Calculated properties

r2SCAN+rVV10 run on ZnC₂O₄N₄H₆ (Pc) finished: [101] hole mass = 1.1 m0, b-axis hole effective mass = 3.5 m0, hole mass 20° off [101̄] = 20 m0
r2SCAN run on PbTaNbO6 (P-31c) finished: electron DOS mass mde = 2.7 m0, CB effective density of states at room temperature = 1.1e+20 cm^-3, energy separation to the next conduction band = 0.10 eV, hole mass = 0.69 m0, valence-band density-of-states effective mass = 0.68 m0, effective density of states for holes at room temperature = 1.4e+19 cm^-3
r2SCAN+rVV10 run on Rb₂GdYTe₄ (P3̄m1) finished: calculated band gap = 1.66 eV
r2SCAN run on Ti3GeC2 (P63/mmc) finished: volume-normalized absorption cross section of a small nanosphere in water (400–700 nm) = 13 μm²/μm³, volume-normalized absorption cross section of a small nanosphere in water (700–1350 nm) = 4.8 μm²/μm³